Simulation summary

With the study of doping limits (r2SCAN, against HSE06's band edges), we obtain for CuH in P6_3mc a p-type doping limit above the VBM of -0.76 eV and an upper limit of the Fermi level under n-type doping, measured down from the CBM of 0.74 eV.
Calculations on tetragonal BaCN2 with the study of doping limits (r2SCAN, against HSE06's band edges) yield a p-type doping limit above the VBM of 1.64 eV, an upper limit of the Fermi level under n-type doping, measured down from the CBM of -0.44 eV and a larger of the doping-limit offsets EC − E_lim(n) and E_lim(p) − EV of 1.64 eV.
With the study of doping limits (r2SCAN+rVV10, against HSE06's band edges), we obtain for YInSe2 in R-3m a p-type doping limit above the VBM of -0.54 eV and an upper limit of the Fermi level under n-type doping, measured down from the CBM of 1.08 eV.
Calculations on Ca3Mg5Cu2P6 in P3m1 with the study of doping limits (r2SCAN+rVV10, against HSE06's band edges) yield a p-type doping limit above the VBM of -0.73 eV and an upper limit of the Fermi level under n-type doping, measured down from the CBM of 0.88 eV.
With the study of doping limits (r2SCAN, against HSE06's band edges), we obtain for CaThN2 in I4_1/amd a p-type doping limit above the VBM of 0.88 eV and an upper limit of the Fermi level under n-type doping, measured down from the CBM of -0.62 eV.
With the study of doping limits (r2SCAN+rVV10, against HSE06's band edges), we obtain for RbScTe2 in R-3m a p-type doping limit above the VBM of -0.92 eV and an upper limit of the Fermi level under n-type doping, measured down from the CBM of -0.64 eV.
Calculations on RbLaSe2 in R-3m with the study of doping limits (r2SCAN+rVV10, against HSE06's band edges) yield a p-type doping limit above the VBM of 0.40 eV and an upper limit of the Fermi level under n-type doping, measured down from the CBM of -0.36 eV.
Calculations on SrSnN2 in I-42d with the study of doping limits (r2SCAN, against HSE06's band edges) yield a p-type doping limit above the VBM of 0.50 eV, an upper limit of the Fermi level under n-type doping, measured down from the CBM of -0.35 eV and a larger of the doping-limit offsets EC − E_lim(n) and E_lim(p) − EV of 0.50 eV.
Calculations on Ba3In2O5Cl2 in I4/mmm with the study of doping limits (r2SCAN, against HSE06's band edges) yield a p-type doping limit above the VBM of 0.58 eV and an upper limit of the Fermi level under n-type doping, measured down from the CBM of 0.09 eV.
With the study of doping limits (r2SCAN, against HSE06's band edges), we obtain for Sr3(BO3)As in P6_3/mmc a p-type doping limit above the VBM of -0.19 eV and an upper limit of the Fermi level under n-type doping, measured down from the CBM of -0.10 eV.
Calculations on BaCa3Te4 in R-3m with the study of doping limits (r2SCAN+rVV10, against HSE06's band edges) yield a p-type doping limit above the VBM of -0.75 eV, an upper limit of the Fermi level under n-type doping, measured down from the CBM of -1.10 eV and a larger of the doping-limit offsets EC − E_lim(n) and E_lim(p) − EV of -0.75 eV.
Calculations on Ag3Mg2TaO6 in P6322 with the study of doping limits (r2SCAN, against HSE06's band edges) yield a p-type doping limit above the VBM of -0.03 eV and an upper limit of the Fermi level under n-type doping, measured down from the CBM of 0.68 eV.